First-principles data

marcasite-type OsP<sub>2</sub>, uniaxial strain ε = +2% along [100] / HSE06 hybrid DFT / calculated min. direct gap: 1.815 eV
Sn3GeSi2N8 [Pm], +2% uniaxial strain along [001], other dimensions held / PBEsol+D3 / calculated min. direct gap: 0.894 eV